First-principles data

A S-on-F substitution (S_F) in tetragonal LiBiF₄ [I4₁/a] (substituted fraction x = 1/16) was studied in DFT (PBEsol), where its ΔE_sub equals 5.3 eV.
Within hybrid DFT (HSE06), the (001) face of monoclinic HgPb₂Br₄ [C2/m] (7.2 Å slab) is found to have an EA of 4.5 eV.
Within hybrid DFT (HSE06), the (112̄0) face of rhombohedral RuTlF₆ [R3̄m] (7.7 Å slab) (remark: doubtful: it includes the strain energy of another functional's geometry) is found to have a surface energy σ of 0.0 J/m^2.
hexagonal ScPd₂Zn₃ [P6/mmm] was studied in r2SCAN+SOC, where its N(E) within ~0.4 eV of EF equals 0.517 states/eV per atom.
orthorhombic V₂Cr₂Al₅ [Immm] was studied in PET-OMat-S (machine-learned potential) (remark: doubtful: the cell and its end members may not have kept one structure), where its alloy formation enthalpy from the I4/mmm parent compounds V₄Al₅ and Cr₄Al₅ equals 9.683 meV atom⁻¹.
Within hybrid DFT (HSE06), the (101̄0) face of trigonal ScAgSe₂ [P3̄m1] (6.7 Å slab) is found to have a theoretical lowest direct bandgap of 2.320 eV.
The (110) face of cubic MnFeNiGa [F4̄3m] (6.0 Å slab) was studied in DFT (PBEsol) (remark: doubtful), where its surface energy σ equals 2.3 J/m^2.
Within DFT-LDA, orthorhombic Ta₂SbO₇F [Cmmm] is found to have a mean atomic volume of 12 Å³/atom.